DFT results

1. Li2MnSnSe4 in I-4, no. 82, +3% biaxial strain in the (001) plane: r²SCAN magnetic moment per atom 0.00 μB/atom
2. MnNiF6 in R-3, no. 148: revPBE0 magnetic moment per atom 0.62 μB/atom; vs experimental value: saturation moment per atom = 0.569 μB (LiSbF6 type, 4.2 K, magnetization vs 1/H)